Computed values

With r2SCAN, we obtain for Sr4IrPd in #15 a ΔHf of -0.28 eV atom⁻¹. With r2SCAN, we obtain for Nb2Ru5GeB2 in #127 a D(EF) of 0.31 per eV per atom.